First-principles data

[HSE06@PBE] Cd2S2SeZn in Imm2, +3% uniaxial strain parallel to [100]: computed min. direct gap = 2.019 eV
[DFT-PBE] CaCu3Zn2 in Cmmm: V/N = 16.1 Å3/atom
[LDA (VWN)] Bi2Mn3Zr3 in R32, ferromagnetic order: density of states N(E) averaged over approximately EF ± 0.4 eV = 1.091 states/eV per atom, degree of spin polarisation around EF = -13.78 %, maximum local spin moment = 2.434 μ_B
[PET-OMAD-S (machine-learned potential)] HgN2Sn2 in P4mm: formation energy per atom = 0.60 eV per atom
[PET-MAD-S 1.6 (machine-learned potential)] GaN3Sc2 in P-3m1, -1.6% uniaxial strain parallel to [11-20]: lowest optical phonon frequency at Γ (imaginary shown as negative) = 96.79 cm^-1
[GLLB-SC] SrZrO2Br2 in P4mm: computed min. direct gap = 4.814 eV
[PET-MAD-S 1.6 (machine-learned potential)] InGa2P2As in P3m1: formation energy per atom = -0.40 eV per atom
[PET-OMat-S (machine-learned potential)] MnFeCoNi9 in Amm2: lowest optical phonon frequency at Γ (imaginary shown as negative) = 105.9 cm^-1
[SevenNet-0 (machine-learned potential)] NbWV2O8 in Cmm2 (remark: doubtful: it relaxed to a cell whose proportions differ from the given one's by over 8%): lowest optical phonon frequency at Γ (imaginary shown as negative) = 111.9 cm^-1
[DFT-PBEsol] Al2GaSb3 in P3m1, under an applied pressure of 4 GPa: lowest optical phonon frequency at Γ (imaginary shown as negative) = 38.28 cm^-1
[PBE0@PBE] GeSb2Te4, 2D slab (remark: doubtful): conduction band minimum below the vacuum level = 4.48 eV
[DFT-PBE] olivine Mg2O4Si, under an applied pressure of 7.5 GPa: computed band gap = 5.02 eV [measured: Mg2O4Si (forsterite, Pnma) at ambient pressure: band gap = 8.7 eV (300 K, normal-incidence specular reflectance)]
[WC] ordered In0.25Ga0.75P in R3m, +2.4% isotropic strain within the (11-20) plane: computed min. direct gap = 0.582 eV
[DFT-PBEsol] LaNaO6Ti2 in P4/mmm (remark: doubtful): conduction-band effective mass = 0.60 m0
[SCAN] Nb3O8Ru in Immm, fixed HfNb3O8 cell: density of states N(E) averaged over approximately EF ± 0.4 eV = 0.269 states/eV per atom
[MACE-MPA-0 (machine-learned potential)] Bi2In3K3 in P-6m2: formation energy per atom = -0.11 eV per atom